First-principles data

| crystal | symmetry | system | functional | remark | principal ¹⁷O hyperfine value (smallest in size) [MHz] | principal ¹⁷O hyperfine value (middle in size) [MHz] | principal ¹⁷O hyperfine value (largest in size) [MHz] | core-polarization part of the isotropic ¹⁷O hyperfine coupling [MHz] |
|---|---|---|---|---|---|---|---|---|
| monoclinic ZrO2 | P21/c, #14 | Al_Zr-C_O, charge 0, spin 1/2, on the O site with 3 Zr at a mean 2.09 Å, about C1 symmetry, nucleus: O with 3 Zr at 2.03 to 2.17 Å, 2.98 Å from the atom with the most spin | DFT-HSE06 | this charge is never the stable one | -4.58 | -4.80 | -12.2 | 1.88 |
| monoclinic HfO2 | - | Pb_Hf, charge +1, spin 1/2, about C1 symmetry, nucleus: O with 2 Hf at 2.14 to 2.17 Å and 1 Pb at 2.35 Å, with the most spin | DFT-HSE06 | - | 72.9 | 76.2 | -280 | 102 |